DFT results

We ran r2SCAN+rVV10 on the band of the Si-O stretch of OH bonded to Si (mixed with the bend of OH bonded to Si; motion of the slab's own bonds; the lower in wavenumber of 2 such; one mode per cell) at the reacting site after the step O-H* + SiCl4 → O-SiCl3* + HCl on a-SiO₂ terminated by OH at an areal density of 4.1 nm⁻² (1.5 nm² cell) (remark: such values missed their lab check in r2SCAN+rVV10; one small patch, and a learned potential made the glass; the product may have lower forms) and found that its harmonic wavenumber is 902 cm-1.
When the band of the rock of GeH3 bonded to Si (mixed with the motion of the slab's own bonds; 2 modes per cell) at the reacting site after the step Ge2H6(g) → GeH3* + GeH3* (at two bonded surface atoms (bare Si and bare Ge)) on H-terminated Si(110) (apart from the reaction site) (1.3 nm² cell) is calculated with rev-vdW-DF2 (remark: the product may have lower forms), the harmonic wavenumber (intensity-weighted mean) is 468 cm-1.